Simulation summary

With r2SCAN meta-GGA, we obtain for an O atom (bonded to 4 In; 3.52 Å from the defect) at an O vacancy holding two H (charge 0; as two H on metals; the missing O was bonded to 4 In; nearest metals In at 1.7 Å, In at 2.4 Å, In at 2.4 Å, In at 2.8 Å and Zn at 3.7 Å) in amorphous In-Zn oxide (In:Zn = 2:1) (remark: such values missed their lab check; a learned potential made the glass; includes a lasting rearrangement of the glass) a ¹⁷O quadrupole coupling constant (C_Q) of -2.30 MHz and a η_Q of 0.82.

Calculations on an O atom (bonded to 2 In and 2 Zn; 3.67 Å from the defect) at interstitial H (charge -1; as H on metal; nearest metals Zn at 1.6 Å, Zn at 1.7 Å, Zn at 2.7 Å, In at 2.9 Å and Zn at 3.2 Å) in amorphous ternary oxide containing indium and zinc in a mole ratio of 1 to 3 with r2SCAN meta-GGA (remark: such values missed their lab check; a learned potential made the glass; usually not the lowest form at this charge; includes a lasting rearrangement of the glass) yield a ¹⁷O quadrupole coupling constant (C_Q) of 1.55 MHz and a η_Q of 0.22.

Calculations on an O atom (bonded to 1 Ga and 2 Zn; 2.69 Å from the defect) at an O vacancy holding two H (charge 0; as two H on metals; the missing O was bonded to 1 In, 1 Ga and 1 Zn; nearest metals Zn at 1.8 Å, Ga at 2.1 Å, In at 2.6 Å, Ga at 3.1 Å and Ga at 3.2 Å) in amorphous In-Ga-Zn oxide (In:Ga:Zn = 1:2:1) with HSE06 on r2SCAN geometries (remark: such values missed their lab check; a learned potential made the glass) yield a ¹⁷O quadrupole coupling constant (C_Q) of 5.96 MHz.

With LAK on r2SCAN geometries, we obtain for an O atom (bonded to 3 In and 1 Zn; to 3 In without the defect; 3.51 Å from the defect) at an O vacancy holding one H (charge +1; as H on metal; the missing O was bonded to 2 In and 2 Ga; nearest metals In at 2.1 Å, Ga at 2.2 Å, Ga at 2.4 Å, In at 2.5 Å and Zn at 2.9 Å) in amorphous In-Ga-Zn-O (In:Ga:Zn = 2:3:1) (remark: such values missed their lab check; a learned potential made the glass) a ¹⁷O quadrupole coupling constant (C_Q) of 4.49 MHz.

Calculations on an O atom (bonded to 2 In and 1 Zn; 3.94 Å from the defect) at an O vacancy (charge +2; the missing O was bonded to 2 In and 1 Ga; nearest metals In at 2.0 Å, In at 2.3 Å, Ga at 2.5 Å, In at 3.1 Å and In at 3.4 Å) in amorphous In-Ga-Zn-O (In:Ga:Zn = 2:1:1) with HSE06 on r2SCAN geometries (remark: such values missed their lab check; a learned potential made the glass; includes a lasting rearrangement of the glass) yield a ¹⁷O quadrupole coupling constant (C_Q) of 4.43 MHz.

With r2SCAN meta-GGA, we obtain for an O atom (of a hydroxyl; neighbours Ga at 1.83 Å (which has 4 O), Ga at 2.04 Å (5 O); H at 0.968 Å; 0.97 Å from the defect) at an O vacancy holding two H (charge +2; as one H on metal and a hydroxyl; the missing O was bonded to 2 Ga and 1 Zn; nearest metals Ga at 1.7 Å, Ga at 1.9 Å, Zn at 2.3 Å, Zn at 2.7 Å and Ga at 3.4 Å) in amorphous ternary oxide containing gallium and zinc in a mole ratio of 1 to 1 (remark: such values missed their lab check; a learned potential made the glass) a ¹⁷O quadrupole coupling constant (C_Q) of 7.52 MHz and a η_Q of 0.79.

Calculations on an O atom (bonded to 3 In and 1 Ga at 1.89 to 2.46 Å) in amorphous In-Ga oxide (In:Ga = 2:1) (defect-free, quenched sample 4) with LAK on r2SCAN geometries (remark: such values missed their lab check; a learned potential made the glass) yield a ¹⁷O quadrupole coupling constant (C_Q) of 2.75 MHz.

Calculations on an O atom (bonded to 3 Ga; 3.80 Å from the defect) at interstitial H (charge -1; as a hydroxyl; nearest metals Ga at 2.4 Å, Ga at 2.6 Å, In at 2.7 Å, Ga at 2.9 Å and In at 2.9 Å) in amorphous ternary oxide containing indium and gallium in a mole ratio of 1 to 2 with r2SCAN meta-GGA (remark: such values missed their lab check; a learned potential made the glass; metals trap two of the electrons, and in HSE06 such forms are almost never as stable as charge +1; includes a lasting rearrangement of the glass) yield a ¹⁷O quadrupole coupling constant (C_Q) of 4.62 MHz and a η_Q of 0.31.

Calculations on an O atom (bonded to 2 In and 1 Ga; 3.14 Å from the defect) at an O vacancy with one H 3.7 Å away (charge -1; as H on metal; the missing O was bonded to 1 In and 2 Ga; the metals nearest to the vacant site are In at 1.5 Å, In at 2.0 Å, In at 2.4 Å, In at 3.3 Å and Ga at 3.3 Å) in amorphous ternary oxide containing indium and gallium in a mole ratio of 1 to 1 with LAK on r2SCAN geometries (remark: such values missed their lab check; a learned potential made the glass; it may ionize in a larger cell; metals trap two of the electrons, and in HSE06 such forms are almost never as stable as charge +1) yield a ¹⁷O quadrupole coupling constant (C_Q) of 4.83 MHz.

Calculations on an O atom (bonded to 4 Zn; 3.07 Å from the defect) at interstitial H (charge +1; as a hydroxyl; nearest metals Zn at 2.4 Å, Zn at 2.5 Å, In at 2.7 Å, In at 2.7 Å and Zn at 3.0 Å) in amorphous ternary oxide containing indium and zinc in a mole ratio of 1 to 2 with LAK on r2SCAN geometries (remark: such values missed their lab check; a learned potential made the glass) yield a ¹⁷O quadrupole coupling constant (C_Q) of -2.68 MHz.

Calculations on an O atom (bonded to 2 In and 2 Ga; 3.51 Å from the defect) at interstitial H (charge -1; as a hydroxyl; nearest metals Ga at 2.3 Å, Ga at 2.5 Å, Ga at 2.5 Å, Ga at 2.6 Å and Ga at 2.7 Å) in amorphous In-Ga-Zn-O (In:Ga:Zn = 1:4:1) with HSE06 on r2SCAN geometries (remark: such values missed their lab check; a learned potential made the glass; it may ionize in a larger cell; metals trap two of the electrons, and in HSE06 such forms are almost never as stable as charge +1) yield a ¹⁷O quadrupole coupling constant (C_Q) of -1.58 MHz.

Calculations on an O atom (bonded to 3 In and 1 Zn at 2.12 to 2.19 Å) in amorphous In-Ga-Zn-O (In:Ga:Zn = 5:1:3) (non-defective cell, melt-quench realization 5) with LAK on r2SCAN geometries (remark: such values missed their lab check; a learned potential made the glass) yield a ¹⁷O quadrupole coupling constant (C_Q) of 2.02 MHz.